DFT results

compound; space group; theory; remark; theoretical E_gap [eV]
Ca23Ge4SbO32; Amm2; HSE06; -; 1.22
NaSrHfSbO6; F-43m; DD-RSH-CAM with spin-orbit coupling; -; 7.03
ordered ScTe0.75Se0.25; Cmmm; r2SCAN+rVV10; -; 0.00
Ca7ZnHf12O32; Cm; r2SCAN; -; 4.52
DyTaO4; C2/c; r2SCAN; 4f levels left out; 4.63
Tl2Pt2O7; Fd-3m; HSE06; -; 1.93
Zn4OS3; P-43m; DD-r2SCANH with spin-orbit coupling; -; 2.78
ordered CuIn0.5Ga0.5S2; I-42m; HSE06; -; 1.45
ScGa3Al8P12; P1; B3LYP; -; 2.97
LiAsO3; C2/c; r2SCAN+rVV10; -; 3.93
Sr5ZnNb36O96; C2; HSE06; -; 3.39
Ni25Si9; P-3; LDA; -; 0.00
Ba2CoZr3F20; P1; PBE0; -; 3.75
K3SmBr6; R3; HSE06; 4f levels left out; 5.81
Ag4MnIr3(SO4)8; P-1; r2SCANh; -; 0.95
BaAg2Te2; Pnma; HSE06; -; 1.46